At the DFT-PBEsol level, LaCo₂GeSi (space group I4mm) (under biaxial strain of -1.5% in the (110) plane) shows a volume of 16.0 Å³ per atom.